Simulation summary

Within BEEF-vdW on rev-vdW-DF2 geometries, an ordered monolayer of the phosphonic acid C6H6F9O3P (R-PO(OH)2 → RPO3H* + ½ H2, R = 1H,1H,2H,2H-perfluorohexyl) on bare Cu(111) (2.6 molecules per nm², 1 per cell) (remark: this kind of calculation missed its lab check; such changes were mostly too negative) is found to have a change in work function on coating of -0.58 eV.

An ordered monolayer of the amine C6H7N (R-NH2 → RNH2*, R = phenyl) on clean monoclinic HfO₂(1̄11) (grafting density 2.29 molecules/nm², 1 per simulation cell) was studied in rev-vdW-DF2 (remark: this kind of calculation missed its lab check; such changes were mostly too negative), where its change in work function on coating (the step in the vacuum level, with no band bending) equals -1.23 eV.

Within BEEF-vdW on rev-vdW-DF2 geometries, an ordered monolayer of the amine C12H27N (R-NH2 → RNH2*, R = dodecyl) on bare Cu2O(111) (3.23 molecules per nm², 1 per cell) (remark: this kind of calculation missed its lab check; such changes were mostly too negative; a non-stoichiometric surface may be more stable; includes a rearrangement of the surface) is found to have a change in work function on coating (the step in the vacuum level, with no band bending) of -2.41 eV.

Within rev-vdW-DF2, an ordered monolayer of the thiol C12H26S (R-SH → RS* + ½ H2, R = dodecyl) on bare (0001)-oriented ruthenium surface (grafting density 5.29 molecules/nm², 1 per simulation cell) (remark: this kind of calculation missed its lab check; such changes were mostly too negative) is found to have a change in work function on coating of -2.48 eV.

Within optB88-vdW on rev-vdW-DF2 geometries, an ordered monolayer of the carboxylic acid C13H26O2 (R-COOH → RCOO* + ½ H2, R = dodecyl) on bare (0001)-oriented cobalt surface (grafting density 3.81 molecules/nm², 1 per simulation cell) (remark: this kind of calculation missed its lab check; such changes were mostly too negative; noisy by about 0.05 eV) is found to have a change in work function on coating of -1.37 eV.

An ordered monolayer of the silanetriol C12H12O3Si (O-H* + R-Si(OH)3 → O-Si(OH)2R* + H2O, R = biphenyl-4-yl) on α-quartz SiO₂(0001) surface with a geminal silanol density of 9.7 nm⁻² (grafting density 4.87 molecules/nm², 2 per simulation cell) was studied in r2SCAN+rVV10 on rev-vdW-DF2 geometries (remark: this kind of calculation missed its lab check; such changes were mostly too negative; the silanes aren't cross-linked; includes a rearrangement of the surface), where its change in work function on coating (the step in the vacuum level, with no band bending) equals -1.70 eV.

An ordered monolayer of the thiol C8H18S (R-SH → RS* + ½ H2, R = octyl) on bare (110)-oriented tungsten surface (grafting density 4.72 molecules/nm², 1 per simulation cell) was studied in optB88-vdW on rev-vdW-DF2 geometries (remark: this kind of calculation missed its lab check; such changes were mostly too negative; noisy by about 0.05 eV), where its change in work function on coating equals -2.02 eV.

Within BEEF-vdW on rev-vdW-DF2 geometries, an ordered monolayer of the carboxylic acid C7H6O2 (R-COOH → RCOO* + ½ H2, R = phenyl) on bare Mo(110) (3.58 molecules per nm², 1 per cell) (remark: this kind of calculation missed its lab check; such changes were mostly too negative; a carboxylate has bent over, and binds through its carbon too) is found to have a change in work function on coating of -0.64 eV.

An ordered monolayer of the phosphonic acid C18H39O3P (R-PO(OH)2 → RPO3* + H2, R = octadecyl) on clean (100) facet of TiN (grafting density 4.48 molecules/nm², 2 per simulation cell) was studied in r2SCAN+rVV10 on rev-vdW-DF2 geometries (remark: this kind of calculation missed its lab check; such changes were mostly too negative; includes a rearrangement of the surface), where its change in work function on coating equals 0.84 eV.

An ordered monolayer of the phosphonic acid C10H6F17O3P (R-PO(OH)2 → RPO3H* + H*, R = 1H,1H,2H,2H-perfluorodecyl, H* on a surface anion) on bare monoclinic WO3(001) (1.84 molecules per nm², 1 per cell) was studied in optB88-vdW on rev-vdW-DF2 geometries (remark: this kind of calculation missed its lab check; such changes were mostly too negative; protons moved, so the layer isn't quite the equation's product), where its change in work function on coating (the step in the vacuum level, with no band bending) equals -0.63 eV.

Within optB88-vdW on rev-vdW-DF2 geometries, an ordered monolayer of the aminosilane C14H16F17NSi (O-H* + R-SiMe2(NMe2) → O-SiMe2R* + HNMe2, R = 1H,1H,2H,2H-perfluorodecyl) on α-Al₂O₃(0001) (hydroxylated, 15.3 μ-OH/nm²) (grafting density 3.41 molecules/nm², 2 per simulation cell) (remark: this kind of calculation missed its lab check; such changes were mostly too negative) is found to have a change in work function on coating (the step in the vacuum level, with no band bending) of 2.35 eV.

Within rev-vdW-DF2, an ordered monolayer of the thiol C12H10S (R-SH → RS* + ½ H2, R = biphenyl-4-yl) on bare (111)-oriented silver surface (grafting density 3.47 molecules/nm², 1 per simulation cell) (remark: this kind of calculation missed its lab check; without the metal adatoms that real thiolates bind; such changes were mostly too negative) is found to have a change in work function on coating of -0.46 eV.

Within rev-vdW-DF2, an ordered monolayer of the thiol C4H10S (R-SH → RS* + ½ H2, R = butyl) on bare (110)-oriented tantalum surface (grafting density 5.21 molecules/nm², 2 per simulation cell) (remark: this kind of calculation missed its lab check; such changes were mostly too negative) is found to have a change in work function on coating of -2.59 eV.

An ordered monolayer of the silanetriol C2H8O3Si (O-H* + R-Si(OH)3 → O-Si(OH)2R* + H2O, R = ethyl) on β-Si₃N₄(0001) with surface densities of 6.0 nm⁻² for OH and 6.0 nm⁻² for NH (grafting density 4 molecules/nm², 2 per simulation cell) was studied in optB88-vdW on rev-vdW-DF2 geometries (remark: this kind of calculation missed its lab check; such changes were mostly too negative; the silanes aren't cross-linked), where its change in work function on coating (the step in the vacuum level, with no band bending) equals -1.66 eV.

Within optB88-vdW on rev-vdW-DF2 geometries, an ordered monolayer of the thiol C4H10S (R-SH → RS* + H*, R = butyl, H* on a surface anion) on bare rutile TiO2(110) (grafting density 5.23 molecules/nm², 2 per simulation cell) (remark: this kind of calculation missed its lab check; sensitive to the slab's thickness; such changes were mostly too negative; not every molecule is bonded to the surface; protons moved, so the layer isn't quite the equation's product) is found to have a change in work function on coating (the step in the vacuum level, with no band bending) of -0.97 eV.

An ordered monolayer of the carboxylic acid C5H10O2 (R-COOH → RCOO* + ½ H2, R = butyl) on bare Au(111) (4.58 molecules per nm², 1 per cell) was studied in r2SCAN+rVV10 on rev-vdW-DF2 geometries (remark: this kind of calculation missed its lab check; such changes were mostly too negative; without the herringbone reconstruction), where its change in work function on coating equals -0.76 eV.

Within r2SCAN+rVV10 on rev-vdW-DF2 geometries, an ordered monolayer of the alkene C14H28 (Si-H* + R-CH=CH2 → Si-CH2CH2R*, R = dodecyl) on Si(111), with one H on each top Si atom (3.13 molecules per nm², 2 per cell) (remark: this kind of calculation missed its lab check; such changes were mostly too negative) is found to have a change in work function on coating (the step in the vacuum level, with no band bending) of -0.67 eV.

An ordered monolayer of the thiol C8H18S (R-SH → RS* + H*, R = octyl, H* on a surface anion) on bare wurtzite ZnO(10-10) (grafting density 4.47 molecules/nm², 3 per simulation cell) was studied in r2SCAN+rVV10 on rev-vdW-DF2 geometries (remark: this kind of calculation missed its lab check; such changes were mostly too negative), where its change in work function on coating (the step in the vacuum level, with no band bending) equals -0.60 eV.